Calculated properties

According to r²SCAN+rVV10, tetragonal BeAl2Po4 in I-4, No. 82 has a volume of 31.5 Å³ per atom.
According to r2SCAN, tetragonal Zr2FeAu in P4/mmm, No. 123 has a volume of 18.4 Å³ per atom.
According to r²SCAN+rVV10, trigonal Bi2Ge2S5 in P-3m1, No. 164 has an electrons per atom (filled shells, S 3p) of 4.6 and a band centre from the valence band top (filled shells, S 3p) of -3.08 eV.
At the r2SCAN level, monoclinic HfZrTiNi4As4 in Pm, No. 6 shows a formation energy of -0.79 eV per atom.
At the r2SCAN level, tetragonal SrYPt2 in P4/mmm, No. 123 shows a volume of 22.9 Å³ per atom.
At the r2SCAN level, HfZr2N3 in P-3m1 shows a field gradient Vzz (Hf) of 2.02 ×10²¹ V/m², a field gradient's asymmetry (Hf) of 0.00, a quadrupole coupling size (Hf) of 164 MHz, a highest NQR line (Hf) of 35.2 MHz, a field gradient Vzz (Zr) of -0.40 ×10²¹ V/m² and a field gradient's asymmetry (Zr) of 0.00.
At the HSE06 level, monoclinic CsLiTlCl3 in P2_1/m, No. 11 shows a calculated band gap of 4.71 eV.
At the r2SCAN level, cubic Mg4Ir7Si6 in Im-3m, No. 229 shows an elastic constant (C11) of 332 GPa, an elastic constant (C12) of 117 GPa and an elastic constant (C44) of 81.7 GPa.
At the r2SCAN level, monoclinic CuMg4Al9Si9O36 in P2, No. 3 shows an electron density of states mass of 0.76 m_e, an effective density of conduction states at 300 K of 1.6e+19 per cm³, a distance to the next conduction band of 1.55 eV, a hole density of states mass of 21 m_e, an effective density of valence states at 300 K of 2.5e+21 per cm³ and a distance to the next valence band of 0.48 eV.
According to HSE06, monoclinic C5H9Br4FeN2 in P2_1, No. 4 has a calculated band gap of 3.12 eV.
At the r2SCAN level, tetragonal KIr2As2 in I4/mmm, No. 139 shows an electrons per atom (filled shells, As 4p) of 3.6 and a band centre from the Fermi level (filled shells, As 4p) of -4.77 eV.
According to r2SCAN, tetragonal WMo2Al in P4_2/mmc, No. 131 has a formation energy of -0.20 eV per atom.
At the r2SCAN level, SrAu4Te in F-43m shows an elastic constant (C11) of 118 GPa, an elastic constant (C12) of 79.8 GPa and an elastic constant (C44) of 25.4 GPa.
According to r²SCAN+rVV10, tetragonal Rb2NaNbTe4 in I-42m, No. 121 has an electrons per atom (filled shells, Te 5p) of 4.7 and a band centre from the valence band top (filled shells, Te 5p) of -1.47 eV.
According to r2SCAN, monoclinic HfMnAu6 in C2/m, No. 12 has a nearest neighbours (Au–Au) of 2.88 Å, a nearest neighbours (Mn–Au) of 2.88 Å and a nearest neighbours (Hf–Au) of 2.90 Å.
According to r2SCAN, alpha-silver neptunyl(V) selenite has an electron mass (along a) of 13 m_e.
At the r²SCAN+U level, rhombohedral Lu2NiTiO6 in R-3, No. 148 shows a formation energy of -3.15 eV per atom.
According to r2SCAN, orthorhombic Hf3IrGa3 in Cmcm, No. 63 has a nearest neighbours (Ga–Ga) of 2.43 Å, a nearest neighbours (Ir–Ga) of 2.49 Å and a nearest neighbours (Hf–Ga) of 2.69 Å.
According to r²SCAN+rVV10, orthorhombic BaYbCdSb2 in Cmc2_1, No. 36 has a bulk over shear modulus of 1.61, a longitudinal sound speed of 3.31 km/s, a transverse sound speed of 1.93 km/s, a mean sound speed of 2.14 km/s, a Debye temperature of 200 K and a minimum lattice thermal conductivity of 0.39 W/(m K).
According to r2SCAN, TiNb2Mo6 in P-1 has a shear modulus of 86.3 GPa, a Young's modulus of 230 GPa, a Poisson ratio of 0.33, a density of 9.27 g/cm³, a hydrostatic bulk modulus of 229 GPa and a universal anisotropy index of 0.51.
At the r2SCAN level, TiIrCuSn in F-43m shows a distance to the next valence band of 0.00 eV.
At the r2SCAN level, orthorhombic ordered HfTa0.5Nb0.5Ge in Immm, No. 71 shows a bulk modulus of 163 GPa.
At the r2SCAN level, hexagonal Nb4C3As in P6_3/mmc, No. 194 shows a formation energy of -0.68 eV per atom.
At the r²SCAN+rVV10 shifted to the HSE06 gap level, NpSe2Cl2 in C2/m shows a refractive index at long wavelengths of 2.56, an electronic permittivity of 6.54, a refractive index at 589 nm of 2.36, a birefringence at long wavelengths of 0.184, a birefringence at 589 nm of 0.935 and an onset of direct absorption at 1 per μm of 1.33 eV.
At the r2SCAN level, monoclinic Ba8PtIn2 in C2/m, No. 12 shows a resistivity times mean free path along worst axis of 104 ×10⁻¹⁶ Ω m² and a spin polarisation of current of 35 %.
According to r2SCAN, tetragonal SrAg2GaSn in I4mm, No. 107 has a field gradient Vzz (Sr) of 1.06 ×10²¹ V/m², a field gradient's asymmetry (Sr) of 0.00, a quadrupole coupling size (Sr) of 7.80 MHz, a highest NQR line (Sr) of 1.30 MHz, a field gradient Vzz (Ag) of 1.53 ×10²¹ V/m² and a field gradient's asymmetry (Ag) of 0.93.
According to r²SCAN+rVV10, triclinic C10H14INO3 in P-1, No. 2 has an elastic constant (C11) of 15.9 GPa, an elastic constant (C12) of 9.2 GPa, an elastic constant (C13) of 10.1 GPa, an elastic constant (C22) of 18.7 GPa, an elastic constant (C23) of 8.7 GPa and an elastic constant (C33) of 21.2 GPa.
According to r2SCAN, trigonal Ni2IrZn6 in P-3m1, No. 164 has an electrons per atom (filled shells, Ni 3d) of 9.1, a band centre from the Fermi level (filled shells, Ni 3d) of -1.77 eV, an electrons per atom (filled shells, Ir 5d) of 8.6, a band centre from the Fermi level (filled shells, Ir 5d) of -2.73 eV, an electrons per atom (filled shells, Zn 3d) of 10 and a band centre from the Fermi level (filled shells, Zn 3d) of -7.73 eV.
At the r2SCAN level, monoclinic La3CuGe in C2/m, No. 12 shows a magnetic moment of 0.25 μB per atom.
At the r²SCAN+U+rVV10 level, triclinic C8H16Mn3N6O16 in P-1, No. 2 shows an elastic constant (C44) of 14.0 GPa, an elastic constant (C55) of 18.6 GPa, an elastic constant (C66) of 17.7 GPa, an elastic constant (C14) of 3.8 GPa, an elastic constant (C15) of -7.5 GPa and an elastic constant (C16) of -18.7 GPa.
At the r2SCAN level, monoclinic NiAu6 in C2/m, No. 12 shows a states at the Fermi level of 0.45 per eV per atom.
According to r2SCAN, Ba2MgPt2 in Immm has a nearest neighbours (Mg–Pt) of 2.71 Å and a nearest neighbours (Ba–Pt) of 3.35 Å.